First-principles data

crystal, symmetry, case, method, remark, result
BaIrAs₂ (barium iridium arsenide), No. 63, "(100) facet, 11.5 Å thick", HSE12, -, density of states within about 0.2 eV of the Fermi energy 0.299 states/eV per atom
intermetallic Ti₅Mn₄Fe (101) surface, No. 123, 11.5 Å thick, DFT-r2SCAN, doubtful, density of states within about 0.2 eV of the Fermi energy 0.783 states/eV per atom; spin polarization ratio near the Fermi energy -53.16 %; largest local magnetic moment (spin contribution) 4.056 Bohr magnetons